{"formula": "TaHfCSb", "sg": "P-6m2", "xc": "PET-OMat-S (machine-learned potential)", "C44 [GPa]": 96.79, "Hill-averaged Poisson ratio": 0.295, "polycrystalline longitudinal sound velocity [km s⁻¹]": 4.573, "polycrystalline shear wave velocity [km s⁻¹]": 2.468, "Debye temperature from elastic constants [K]": 321.0}